When a lanthanum substitutional on zirconium (La_Zr) in tetragonal zirconium silicate (ZrSiO₄) [#141] (overall spin moment 1 μB when the defect charge is 0, 0 μB when it is -1) is calculated with r2SCAN (remark: depends on the cell's size; less sure for a partly filled level; such values missed their lab check), the effective phonon energy ħΩ in charge state 0, along the 0/-1 configuration coordinate is 40 meV, the lattice relaxation energy in charge state -1, starting from the relaxed structure of charge state 0 is 0.34 eV, the SHR in charge state -1, from the geometry of charge state 0 is 4.0, the effective phonon energy ħΩ in charge state -1, along the 0/-1 configuration coordinate is 50 meV and the emission bandwidth at 0 K for electron capture by a center of charge 0 is 0.42 eV.

We ran DD-r²SCAN on Ga on Zr's site in monoclinic ZrO2 [P21/c] (net spin 2 μB at charge +1 and 1 μB at charge 0, in a metastable form at charge 0) (remark: the same atoms are lower as another defect; such values missed their lab check) and found that its effective phonon energy ħΩ in charge state +1, along the +1/0 configuration coordinate is 29 meV, its lattice relaxation energy in charge state 0, starting from the relaxed structure of charge state +1 is 1.47 eV, its SHR in charge state 0, from the geometry of charge state +1 is 43, its effective phonon energy ħΩ in charge state 0, along the +1/0 configuration coordinate is 30 meV and its emission bandwidth at 0 K for electron capture by a center of charge +1 is 0.50 eV.

When a defect pair of a silicon substitutional on gallium and an indium monovacancy (Si_Ga–V_In) in monoclinic IGZO (InGaZnO₄) [#10] (with an ordered cation distribution, In sublattice site surrounded by 6 O at 2.19 Å on average, net spin moment 1 μB when the charge is -1 and 0 μB when it is -2) is calculated with r2SCAN (remark: such values missed their lab check), the effective phonon energy ħΩ in charge state -1, along the -1/-2 configuration coordinate is 27 meV, the lattice relaxation energy in charge state -2, starting from the relaxed structure of charge state -1 is 0.40 eV, the SHR in charge state -2, from the geometry of charge state -1 is 7.9, the effective phonon energy ħΩ in charge state -2, along the -1/-2 configuration coordinate is 32 meV and the emission bandwidth at 0 K for electron capture by a center of charge -1 is 0.36 eV.

We ran r2SCAN on a defect pair of a nitrogen substitutional on oxygen and interstitial hydrogen (N_O–Hᵢ) in monoclinic gallium oxide (O site with 3 Ga ligands, mean bond length 1.91 Å, net spin moment 1 μB when the charge is +3 and 0 μB when it is +2, metastable geometry at charge +2) (remark: the pair isn't bound at some charges; such values missed their lab check) and found that its effective phonon energy ħΩ in charge state +3, along the +3/+2 configuration coordinate is 30 meV, its lattice relaxation energy in charge state +2, starting from the relaxed structure of charge state +3 is 1.45 eV, its SHR in charge state +2, from the geometry of charge state +3 is 47 and its effective phonon energy ħΩ in charge state +2, along the +3/+2 configuration coordinate is 26 meV.

When a lanthanum substitutional on hafnium (La_Hf) in HZO (HfZrO₄) [#7] (overall spin moment 2 μB when the defect charge is +1, 1 μB when it is 0) is calculated with HISS (remark: the same atoms are lower as another defect; such values missed their lab check), the effective phonon energy ħΩ in charge state +1, along the +1/0 configuration coordinate is 28 meV, the lattice relaxation energy in charge state 0, starting from the relaxed structure of charge state +1 is 1.47 eV, the SHR in charge state 0, from the geometry of charge state +1 is 44, the effective phonon energy ħΩ in charge state 0, along the +1/0 configuration coordinate is 30 meV and the emission bandwidth at 0 K for electron capture by a center of charge +1 is 0.57 eV.

When C on Ge's site next to C on Ge's site in diamond-cubic Ge [Fd-3m] (net spin 0 μB at charge 0 and 1 μB at charge -1) is calculated with DD-r²SCAN (remark: the pair isn't bound at some charges; one vibration describes it poorly; such values missed their lab check), the effective phonon energy ħΩ in charge state 0, along the 0/-1 configuration coordinate is 51 meV and the effective phonon energy ħΩ in charge state -1, along the 0/-1 configuration coordinate is 14 meV.

When a vanadium substitutional on titanium in anatase titanium dioxide (overall spin moment 1 μB when the defect charge is +2, 0 μB when it is +1) is calculated with DD-r²SCAN (remark: the same atoms are lower as another defect; such values missed their lab check), the effective phonon energy ħΩ in charge state +2, along the +2/+1 configuration coordinate is 38 meV, the lattice relaxation energy in charge state +1, starting from the relaxed structure of charge state +2 is 1.46 eV, the SHR in charge state +1, from the geometry of charge state +2 is 29, the effective phonon energy ħΩ in charge state +1, along the +2/+1 configuration coordinate is 45 meV and the emission bandwidth at 0 K for electron capture by a center of charge +2 is 0.63 eV.